Computed values

1. Ga2 Sb2 Y5 [Cmce]: r²SCAN+rVV10 formation energy -1.02 eV/atom
2. Cu1 Ge4 Mn3 Nd2 [P4̄m2]: DFT (r2SCAN) formation energy -0.60 eV/atom
3. Al1 Na1 Se2 [I4/mcm]: B3LYP formation energy -1.26 eV/atom
4. Mg14 O16 V1 Zn1 [P4/mmm]: r²SCAN+U formation energy -2.90 eV/atom